At the PBEsol level, the band of the O-H stretch of weakly hydrogen-bonded OH bonded to B (one mode per cell) at the reacting site before the step B-O-H* + HfCl4 → B-O-HfCl3* + HCl (earlier: BCl3 binds at O-H and loses Cl as HCl, then H2O replaces the grafted group's Cl with OH, releasing HCl (twice)) on hydroxylated (101) face of α-cristobalite SiO2 with 4.9 OH nm⁻² present as single silanols (1.6 nm² cell) (remark: not checked against measurements; rough, from few k-points) shows an infrared intensity per cell, sum of the two in-plane polarizations of 140 km/mol.